DFT (PBE) predicts that RuCo<sub>11</sub> in Pmm2 has a near-Fermi-level density of states (DOS, window half-width ≈ 0.4 eV) of 1.095 states/eV per atom, a spin polarisation near the Fermi level of -37.10 % and a max. atomic spin moment m<sub>s</sub> of 1.722 μ_B.